According to r2SCAN+rVV10, a Mn atom (bonded to 8 C) of gaseous tricarbonyl(methylcyclopentadienyl)manganese (Mn(MeCp)(CO)3) (molecule in vacuo) has a smallest bond length d(Mn–C) of 1.77 Å and a longest Mn–C bond length of 2.16 Å.